1. HfTe3(001) [P2_1/m] on a SrN6(011) [Fddd] substrate: r2SCAN+rVV10 minimum atom–atom distance between film and substrate 3.36 Å, interface dipole -0.17 eV
2. YSb(100) [Fm-3m] on a BAsO4(100) [I-4] substrate: r2SCAN+rVV10 minimum atom–atom distance between film and substrate 2.40 Å, interface dipole -0.77 eV
3. CoPt(001) [P4/mmm] on a ZnO(11-20) [P6_3mc] substrate: r2SCAN+rVV10 minimum atom–atom distance between film and substrate 2.03 Å, interface dipole -0.45 eV
4. PrH2(111) [Fm-3m] on a RuSi(100) [P2_13] substrate: r2SCAN+rVV10 minimum atom–atom distance between film and substrate 1.70 Å, interface dipole -1.82 eV